First-principles data

At the PBEsol level, a nanosheet of niobium(IV) selenide shows a work function of 5.6 eV.
According to RPBE, Fe₂RuBiO₆ in #146 (at 5 GPa) (remark: not the ground state) has a calculated band gap of 0.0 eV.
At the HSE06 level, Ge₂TeSe in #26 (+1.2% biaxial strain in the (001) plane) shows a calculated band gap of 1.1 eV.
According to HSE06, CaB6 in Pm-3m (+2.4% biaxial strain in the (110) plane) (remark: doubtful: the step to a band edge, which was taken from another method's bands, may not hold here) has a calculated smallest direct gap of 0.593 eV. In experiments on unstrained CaB6 (Pm-3m), the band gap is 1.0 eV.